First-principles data

decomposition of surface-bound CH3CH(CH3)OH to surface-bound CH3C(CH3)OH and H on Rh(111) with 3.0 coadsorbed PF3 per nm², slab cell with a surface area of 1.01 nm² | harmonic transition-state theory on rev-vdW-DF2 (remark: this method missed its lab check on clean surfaces' barriers; may be too fast, as any rise to the separated fragments isn't counted) | log10 kf(200 °C) in s⁻¹ 5.5 | log10 kf(300 °C) in s⁻¹ 6.7 | log10 kf(400 °C) in s⁻¹ 7.6
*NH2 → *NH + *H over Ir(100) | harmonic transition-state theory on RPBE//rev-vdW-DF2 | log10 kf(200 °C) in s⁻¹ 1.5 | log10 kf(300 °C) in s⁻¹ 3.6 | log10 kf(400 °C) in s⁻¹ 5.1 | log10 of the reverse rate coefficient in s⁻¹ per surface site at 300 °C, for unit coverages of the reacting species 4.5
reaction Ni(CH2CHCH2)(Cp)* → Ni(CH2CHCH)(Cp)* + H* on Ni-terminated δ-Ni2Si(100) (axes b < a < c) precovered with 4.8 I per nm², slab cell with a surface area of 1.05 nm² | harmonic transition-state theory on optB88-vdW//rev-vdW-DF2 (remark: the same calculation in rev-vdW-DF2 missed its lab check on clean surfaces' barriers; the barrier may be too high, as the path starts above the reactants' lowest state; the layer rearranges into a higher form than its reference, and a lower one may exist; may be too fast, as any rise to the separated fragments isn't counted) | log10 kf(200 °C) in s⁻¹ -2.0 | log10 kf(300 °C) in s⁻¹ 0.5 | log10 kf(400 °C) in s⁻¹ 2.3 | log10 of the reactive sticking probability at 300 °C, assuming no blocking by the layer -8.4
step TiBr2* + H* → TiBr* + HBr* on the C54 TiSi2(131) surface terminated by Si/Ti (setting a < b < c) | harmonic transition-state theory on r²SCAN+rVV10//rev-vdW-DF2 (remark: the same calculation in rev-vdW-DF2 missed its lab check on barriers; no saddle, and the path may rise further) | lg(kf/s⁻¹) at 200 °C, site-normalised, unit coverages -15.1 | lg(kf/s⁻¹) at 300 °C, site-normalised, unit coverages -10.0 | lg(kf/s⁻¹) at 400 °C, site-normalised, unit coverages -6.4 | log10 of the reverse rate coefficient in s⁻¹ per surface site at 300 °C, for unit coverages of the reacting species 11.1
splitting of surface-bound SiF3 into surface-bound SiF2 and one fluorine adatom on the molybdenum/silicon-terminated (110) face of tetragonal MoSi2 | harmonic transition-state theory on RPBE//rev-vdW-DF2 | log10 kf(200 °C) in s⁻¹ 4.3 | log10 kf(300 °C) in s⁻¹ 5.8 | log10 kf(400 °C) in s⁻¹ 6.9 | log10 of the reverse rate coefficient in s⁻¹ per surface site at 300 °C, for unit coverages of the reacting species 11.2
the reaction HfH(NH)F* → HfHF* + NH* on Hf/N-terminated HfN(100) | harmonic transition-state theory on optB88-vdW//rev-vdW-DF2 (remark: the same calculation in rev-vdW-DF2 missed its lab check on barriers) | log10 kf(200 °C) in s⁻¹ -11.5 | log10 kf(300 °C) in s⁻¹ -7.3 | log10 kf(400 °C) in s⁻¹ -4.3 | log10 of the reverse rate coefficient in s⁻¹ per surface site at 300 °C, for unit coverages of the reacting species 7.9
the reaction MoHCp(CO)3* → MoH(CO)3* + (Cp)* on Mo(110) precovered with 9.1 NH per nm², 1.75 nm² cell | harmonic transition-state theory on RPBE//rev-vdW-DF2 (remark: an adsorbed state may be short-lived; it may split as it lands; the layer has a lower arrangement that the search missed; the barrier may be far too high, as the path may not begin at the reactant's lowest pose; only an estimate, as no saddle converged; may be too fast, as any rise to the separated fragments isn't counted) | log10 kf(200 °C) in s⁻¹ -14.7 | log10 kf(300 °C) in s⁻¹ -9.5 | log10 kf(400 °C) in s⁻¹ -5.8
reaction Al(CH3CH(CH2)CH3)3* → Al(CH3CH(CH2)CH3)2* + CH3CH(CH2)CH3* on Al-terminated RuAl(100) precovered with 1.9 CH3CH(CH2)CH3 per nm², slab cell with a surface area of 1.61 nm² | harmonic transition-state theory on rev-vdW-DF2 (remark: this method missed its lab check on clean surfaces' barriers; may be too fast, as any rise to the separated fragments isn't counted) | log10 kf(200 °C) in s⁻¹ 5.0 | log10 kf(300 °C) in s⁻¹ 6.5 | log10 kf(400 °C) in s⁻¹ 7.5
Si3H8(ads) → SiH3SiHSiH3(ads) + H(ads) on Si-terminated PtSi(011), axes b < a < c, at an Cl precoverage of 6.3 nm⁻², slab cell with a surface area of 1.58 nm² | harmonic transition-state theory on r²SCAN+rVV10//rev-vdW-DF2 (remark: the same calculation in rev-vdW-DF2 missed its lab check on clean surfaces' barriers; the surface itself rearranges) | log10 kf(200 °C) in s⁻¹ 2.6 | log10 kf(300 °C) in s⁻¹ 3.9 | log10 kf(400 °C) in s⁻¹ 4.9 | log10 of the reverse rate coefficient in s⁻¹ per surface site at 300 °C, for unit coverages of the reacting species 7.3 | log10 of the reactive sticking probability at 300 °C, assuming no blocking by the layer -9.7
SiH3–Cl bond-breaking step SiH3Cl* → SiH3* + Cl* on Si-terminated CoSi2(111) with 3.6 CO nm⁻² preadsorbed, slab cell with a surface area of 1.12 nm² | harmonic transition-state theory on rev-vdW-DF2 (remark: this method missed its lab check on clean surfaces' barriers) | log10 kf(200 °C) in s⁻¹ 3.1 | log10 kf(300 °C) in s⁻¹ 4.6 | log10 kf(400 °C) in s⁻¹ 5.6 | log10 of the reverse rate coefficient in s⁻¹ per surface site at 300 °C, for unit coverages of the reacting species 1.8 | log10 of the reactive sticking probability at 300 °C, assuming no blocking by the layer -7.4
the reaction Ta(CH3)(NH)Cl* → Ta(CH3)(NH)* + Cl* on N-terminated ε-TaN(10-11) | harmonic transition-state theory on r²SCAN+rVV10//rev-vdW-DF2 (remark: the same calculation in rev-vdW-DF2 missed its lab check on barriers; an earlier saddle may be higher) | log10 kf(200 °C) in s⁻¹ 2.6 | log10 kf(300 °C) in s⁻¹ 4.5 | log10 kf(400 °C) in s⁻¹ 5.8 | log10 of the reverse rate coefficient in s⁻¹ per surface site at 300 °C, for unit coverages of the reacting species 6.0
the reaction (Cp)* + O* → cyclo[CCHCHCHCH]* + OH* on Pt(111) | harmonic transition-state theory on RPBE//rev-vdW-DF2 | lg(kf/s⁻¹) at 200 °C, site-normalised, unit coverages -3.1 | lg(kf/s⁻¹) at 300 °C, site-normalised, unit coverages -0.2 | lg(kf/s⁻¹) at 400 °C, site-normalised, unit coverages 1.9 | log10 of the reverse rate coefficient in s⁻¹ per surface site at 300 °C, for unit coverages of the reacting species 6.0
step Al(CH3)2ClF* + ZrF3* → Zr(CH3)F3* + Al(CH3)ClF* on ZrAl3(110) (D0_23 structure, Al-terminated) | harmonic transition-state theory on r²SCAN+rVV10//rev-vdW-DF2 (remark: the same calculation in rev-vdW-DF2 missed its lab check on barriers; the saddle is only one stage's, and another may be higher; the barrier may be too low, as DFT didn't follow the whole path; DFT didn't follow the whole path) | lg(kf/s⁻¹) at 200 °C, site-normalised, unit coverages 2.8 | lg(kf/s⁻¹) at 300 °C, site-normalised, unit coverages 4.4 | lg(kf/s⁻¹) at 400 °C, site-normalised, unit coverages 5.5 | log10 of the reverse rate coefficient in s⁻¹ per surface site at 300 °C, for unit coverages of the reacting species -2.2
the reaction Ru(C6H6)(tmm)* → Ru(C6H6)* + tmm* on Ru(0001) precovered with 7.5 NH per nm², 1.59 nm² cell, tmm: trimethylenemethane | harmonic transition-state theory on rev-vdW-DF2 (remark: this method missed its lab check on clean surfaces' barriers; the layer has a lower arrangement that the search missed; the barrier may be too high, as the path starts above the reactants' lowest state; may be too fast, as any rise to the separated fragments isn't counted) | log10 kf(200 °C) in s⁻¹ -9.6 | log10 kf(300 °C) in s⁻¹ -5.9 | log10 kf(400 °C) in s⁻¹ -3.2 | log10 of the reactive sticking probability at 300 °C, assuming no blocking by the layer -15.0
H loss from Ni(CH2CHCH2)2* to give Ni(CH2CHCH2)(CH2CCH2)* and H* on the Si-terminated (111) facet of NiSi2 already carrying 15.6 Ni adatoms per nm², slab cell with a surface area of 1.15 nm² | harmonic transition-state theory on RPBE//rev-vdW-DF2 (remark: an adsorbed state may be short-lived; may be too fast, as any rise to the separated fragments isn't counted) | log10 kf(200 °C) in s⁻¹ 3.3 | log10 kf(300 °C) in s⁻¹ 4.9 | log10 kf(400 °C) in s⁻¹ 6.1
elementary step CH2CCHC* → CHCCHC* + H* on the Si-terminated (210) surface of HfSi (cell with b < c < a) | harmonic transition-state theory on r²SCAN+rVV10//rev-vdW-DF2 (remark: the same calculation in rev-vdW-DF2 missed its lab check on barriers) | log10 kf(200 °C) in s⁻¹ -1.0 | log10 kf(300 °C) in s⁻¹ 1.5 | log10 kf(400 °C) in s⁻¹ 3.2 | log10 of the reverse rate coefficient in s⁻¹ per surface site at 300 °C, for unit coverages of the reacting species 6.6
reaction Ti(C6H6)* → Ti* + C6H6* on N/Ti-terminated TiN(100) | harmonic transition-state theory on rev-vdW-DF2 (remark: this method missed its lab check on barriers) | log10 kf(200 °C) in s⁻¹ -6.2 | log10 kf(300 °C) in s⁻¹ -2.8 | log10 kf(400 °C) in s⁻¹ -0.3 | log10 of the reverse rate coefficient in s⁻¹ per surface site at 300 °C, for unit coverages of the reacting species 11.8
the reaction Ni(CH2CHCH2)(Cp)* → Ni(Cp)* + CH2CHCH2* on Al/Ni-terminated NiAl(110) precovered with 4.3 C2H5 per nm², 0.94 nm² cell | harmonic transition-state theory on rev-vdW-DF2 (remark: this method missed its lab check on clean surfaces' barriers; the layer rearranges into a higher form than its reference, and a lower one may exist; DFT didn't follow the whole path; may be too fast, as any rise to the separated fragments isn't counted) | log10 kf(200 °C) in s⁻¹ -6.4 | log10 kf(300 °C) in s⁻¹ -3.2 | log10 kf(400 °C) in s⁻¹ -0.9 | log10 of the reactive sticking probability at 300 °C, assuming no blocking by the layer -17.0
reaction Cu(cod)* → Cu(cyclo[CH2CH2CHCHCH2CHCHCH])* + H* on Al/Cu-terminated θ-CuAl2(101), cod: 1,5-cyclooctadiene | harmonic transition-state theory on rev-vdW-DF2 (remark: this method missed its lab check on barriers) | log10 kf(200 °C) in s⁻¹ 4.1 | log10 kf(300 °C) in s⁻¹ 5.5 | log10 kf(400 °C) in s⁻¹ 6.5 | log10 of the reverse rate coefficient in s⁻¹ per surface site at 300 °C, for unit coverages of the reacting species 5.3
Cl loss from WO2Cl2* to give WO2Cl* and Cl* on the Si-terminated (112) facet of tetragonal-phase WSi2 already carrying 7.2 H adatoms per nm², slab cell with a surface area of 1.24 nm² | harmonic transition-state theory on optB88-vdW//rev-vdW-DF2 (remark: the same calculation in rev-vdW-DF2 missed its lab check on clean surfaces' barriers; the layer rearranges into a higher form than its reference, and a lower one may exist; the saddle has no imaginary mode on a rigid slab; may be too fast, as any rise to the separated fragments isn't counted) | log10 kf(200 °C) in s⁻¹ 5.5 | log10 kf(300 °C) in s⁻¹ 6.8 | log10 kf(400 °C) in s⁻¹ 7.7
AlCl3* dissociation to AlCl2* + Cl* over Al-precovered, Al-terminated Al3Ti(110) (17.1 adatoms/nm²), slab cell with a surface area of 1.4 nm² | harmonic transition-state theory on RPBE//rev-vdW-DF2 (remark: the surface itself rearranges; may be too fast, as any rise to the separated fragments isn't counted) | log10 kf(200 °C) in s⁻¹ 11.6 | log10 kf(300 °C) in s⁻¹ 11.8 | log10 kf(400 °C) in s⁻¹ 11.9
Si2H6* → SiH3SiH2* + H* on Co/Si-terminated CoSi(100) with 3.2 Me-amd per nm², 1.56 nm² cell, Me-amd: N,N'-dimethylacetamidinate | harmonic transition-state theory on rev-vdW-DF2 (remark: this method missed its lab check on clean surfaces' barriers; it may split as it lands; the layer has a lower arrangement that the search missed) | log10 kf(200 °C) in s⁻¹ 12.5 | log10 kf(300 °C) in s⁻¹ 12.6 | log10 kf(400 °C) in s⁻¹ 12.8
Si3H8* → SiH3SiH2SiH2* + H* on a NiSi(111) slab (Ni/Si-terminated) with a preadsorbed EtCp coverage of 1.9 nm⁻², slab cell with a surface area of 1.54 nm² | harmonic transition-state theory on rev-vdW-DF2 (remark: this method missed its lab check on clean surfaces' barriers; a lower path, on which other bonds change too, may exist) | log10 kf(200 °C) in s⁻¹ 5.8 | log10 kf(300 °C) in s⁻¹ 6.9 | log10 kf(400 °C) in s⁻¹ 7.7 | log10 of the reverse rate coefficient in s⁻¹ per surface site at 300 °C, for unit coverages of the reacting species -2.7 | log10 of the reactive sticking probability at 300 °C, assuming no blocking by the layer -5.0
splitting of Al(C2H5)3I* into Al(C2H5)2I* + C2H5* on the mixed aluminum/scandium-terminated Al3Sc(111) surface | harmonic transition-state theory on optB88-vdW//rev-vdW-DF2 (remark: the same calculation in rev-vdW-DF2 missed its lab check on barriers; the barrier may be far too high, as the top wasn't joined to the reactant; no saddle, as the path falls straight to the products) | log10 kf(200 °C) in s⁻¹ 5.6 | log10 kf(300 °C) in s⁻¹ 6.6 | log10 kf(400 °C) in s⁻¹ 7.3